First-principles data

crystal, case, theory, remark, mixing enthalpy ΔH_mix with respect to GeS and SnS in the same 2D structure [meV/atom]
ordered Sn0.75Ge0.25S, 2D slab, hybrid DFT (HSE06), doubtful: it includes the strain energy of another functional's geometry, 3.719
ordered Sn0.5Ge0.5S, 2D slab, MACE-MPA-0 (machine-learned potential), -, -10.82